Computed values

Task: estimate the HSE06 (relaxed in HSE06) result for a substitutional fluorine impurity (F_O) in amorphous In-Ga-Zn-O of composition In:Ga:Zn = 1:4:1 (mean over sites) (remark: a learned potential made the glass; not checked against measurements; a lower hop is often missed; one hop doesn't show how mobile it is).
Answer: lowest energy barrier for one F jump between sites at charge state +1 1.58 eV